Simulation summary

- triclinic Li₂CaGd₃Ru₂O₁₂ in P1, No. 1: r2SCAN bulk modulus B 125 GPa
- orthorhombic Fe₅Zn₃ in Cmmm, No. 65: r2SCAN bulk modulus B 143 GPa
- tetragonal CaRu₂As₂ in I4/mmm, No. 139: r2SCAN bulk modulus B 104 GPa
- monoclinic PaOsAl₂ in P2₁/m, No. 11: r2SCAN bulk modulus B 142 GPa
- tetragonal KHoTe₄ in P4/nbm, No. 125: r²SCAN+rVV10 bulk modulus B 32 GPa
- γ-Ni: r²SCAN+rVV10 bulk modulus B 227 GPa; vs measured: bulk modulus 176 GPa (fcc, commercial purity)
- tetragonal Mg₅Rh₃ in P4/mmm, No. 123: r²SCAN+rVV10 bulk modulus B 83 GPa
- rhombohedral Dy₂Fe₁₂Al₅ in R3m, No. 160: r2SCAN bulk modulus B 109 GPa